Calculations on orthorhombic HfNi2Si2 [Fmmm] with PET-OMAD-S (machine-learned potential) yield a shear modulus (Hill average) of 68.73 GPa, a Young's modulus (Hill average) of 182.4 GPa, a highest zone-centre vibration of the computed cell of 523.2 cm⁻¹, a Poisson's ratio (Hill average) of 0.327, a longitudinal speed of sound in a polycrystal of 5.504 km/s and a transverse speed of sound in a polycrystal of 2.792 km/s.
With DFT-HSE06, we obtain for rhombohedral Ga3AlN3P [R3m] (+2% biaxial strain parallel to (0001), zero out-of-plane strain) a calculated smallest direct gap of 0.967 eV.
With DFT-PBEsol, we obtain for monoclinic ordered Ge0.625Si0.375 [Pm] (biaxial ε∥ = +2.4%, (001) plane) a volume of 22.4 Å³ per atom.
With AM05, we obtain for monoclinic Mg3CdS3Se [Cm] a calculated smallest direct gap of 2.371 eV.
With M06, we obtain for Mg5ZnO6 [P2/m] a calculated band gap of 6.45 eV.
Calculations on tetragonal SrSnN [P4/nmm] with TM yield a volume of 20.7 Å³ per atom.
Calculations on Sc2Nb2O7 [C2/m] with HISS yield a volume of 13.5 Å³ per atom.
Calculations on rhombohedral NaCuF2 [R-3m] with PBEsol+U yield a volume of 14.4 Å³ per atom.
Calculations on rhombohedral Ba2Rh2Zn [R-3m] with DFT-HSE06 yield a volume of 33.7 Å³ per atom.
Calculations on monoclinic ScAlO3 [P21/m] (biaxial ε∥ = -1.5%, (100) plane) with SCAN0 yield a calculated band gap of 7.89 eV.
With WC, we obtain for rhombohedral Sc2InYN4 [R-3m] a hole mass (harmonic mean over directions) of 0.399 m_e.
Calculations on In3SbSe2 [I4/mmm] (+2.4% uniaxial strain along [110], other dimensions held) with MACE-MPA-0 (machine-learned potential) yield an energy relative to the unstrained cell of 3.527 meV/atom and a uniaxial stress, positive in tension of 1.666 GPa.
Calculations on TiPdIn [P63/mmc] (on the lattice of TiPdAl) with DFT-r2SCAN yield a density of states within about 0.2 eV of the Fermi level of 0.641 states/eV per atom, a Drude plasma energy (mean over directions) of 4.892 eV, a Drude plasma energy (in the basal plane) of 3.114 eV, a Drude plasma energy (along c) of 7.239 eV, a resistivity times mean free path, ρλ (mean over directions) of 10.09 10⁻¹⁶ Ω m² and a resistivity times mean free path, ρλ (in the basal plane) of 22.68 10⁻¹⁶ Ω m².
Calculations on tetragonal LaBiCu2O2Te2 [P4mm] with DFT-PBEsol yield a volume of 19.3 Å³ per atom.
With GAM, we obtain for monoclinic NaLi2Ta3O6 [Cm] a hole mass (harmonic mean over directions) of 0.823 m_e.
Calculations on In2PSb [Cm] with DFT-r2SCAN yield a density of 5.268 g/cm³, a mean distance to the nearest neighbour of 2.630 Å, a lattice constant a of 14.57 Å, a lattice constant b of 4.403 Å, a lattice constant c of 7.636 Å and a β of the conventional cell of 100.1 °.
With DFT-r2SCAN, we obtain for tetragonal Zr4Nb3 [I4/mmm] (constrained to the Ta4Nb3 lattice) (remark: without LO-TO splitting) a highest zone-center phonon of 207 cm⁻¹.
With optB88-vdW, we obtain for monoclinic LiVS3 [Cm] a calculated smallest direct gap of 1.050 eV.
With TM, we obtain for trigonal Cs2LiInCl6 [P-3m1] a calculated band gap of 3.88 eV.
Calculations on tetragonal ordered Sr2Zn0.5Mg0.5 [P4/mmm] with MACE-MPA-0 (machine-learned potential) yield an elastic constant C44 of 14.21 GPa, a Poisson's ratio (Hill average) of 0.235, a longitudinal speed of sound in a polycrystal of 3.336 km/s, a transverse speed of sound in a polycrystal of 1.964 km/s and an elastic Debye temperature of 189.3 K.
With DFT-r2SCAN, we obtain for Ca3La3As2PS3 [Cm] a calculated band gap of 1.03 eV.
With r2SCAN+rVV10, we obtain for tetragonal Rb2FeBr4 [I4/mmm] (remark: not the ground state) a calculated band gap of 0.81 eV.
With SevenNet-0 (machine-learned potential), we obtain for monoclinic Au2CdGeS3Se [Cm] a shear modulus (Hill average) of 6.82 GPa, a Young's modulus (Hill average) of 18.42 GPa, a Poisson's ratio (Hill average) of 0.350, a longitudinal speed of sound in a polycrystal of 2.167 km/s, a transverse speed of sound in a polycrystal of 1.042 km/s and an elastic Debye temperature of 119.4 K.
With r2SCAN+rVV10, we obtain for monoclinic Ca5MgSe6 [Cm] (remark: doubtful: it includes the strain energy of another functional's geometry) an energy of mixing from MgSe and CaSe in the F-43m structure of 13.91 meV/atom.